First-principles data

Task: estimate the HSE06 result for N on Te's site in α-GeTe [R3m] (remark: this method missed its lab check).
Answer: most positive thermodynamically stable charge state 0.00 e and lowest thermodynamically stable charge state -1 e